First-principles data

At the PBE+D3(BJ) level, HfZr2Se6 (P-1, No. 2) shows a unit cell dimension a of 3.735 Å, a cell parameter along the b axis of 6.052 Å and a lattice parameter c of 9.861 Å.
In the lab, CsPbCl3 (Pm-3m) shows a = 5.599 Å (cubic perovskite, above 47 C) and a density of 4.168 g/cm³ (cubic perovskite, 323 K, X-ray). At the DFT (PBEsol) level, cubic CsPbCl3 (Pm-3m) shows a unit cell dimension a of 5.615 Å, a crystal density of 4.187 g/cm^3, a mean distance to the closest neighbouring atom of 3.040 Å and an average distance between Cl and its 2 nearest neighbours of 2.808 Å.